r2SCAN on r2SCAN+rVV10 geometries gives a surface Ru atom (bonded to 6 Al and 4 Ru, and to 2 C of the adsorbate; 0.1 Å above the adsorbate-free surface's top heavy atom; one of 2 alike) beside intact adsorbed Pt(MeCp)Me3 on pristine RuAl (110) facet (areal coverage of 1.00 per square nanometer) (remark: partly dissociated, with a bond stretched by over 18%; at best metastable, as a reacted form is lower) a Bader charge of Ru (ground state) of -1.51 e and a Bader charge of Ru (with the core hole, counting its charge) of -1.43 e.